compound, case, method, remark, wave number (harmonic) [cm^-1]
α-cristobalite SiO2(101) surface with 4.9 single silanol groups per nm², "band of the Hf-N stretch of N bonded to two C and Hf (mixed with the skeletal bend at N bonded to two C and Hf; symmetric N-C stretch of CH3 bonded to N; one mode per cell) at the reacting site before the step O-Hf(C5H5)(NMe2)(OH)* + H2O → O-Hf(C5H5)(OH)2* + HNMe2 (earlier: HfCp(NMe2)3 binds at O-H and loses NMe2 as HNMe2, then H2O replaces the grafted group's NMe2 with OH, releasing HNMe2), 1.6 nm² supercell", DFT (PBEsol), such values missed their lab check in r2SCAN+rVV10, 530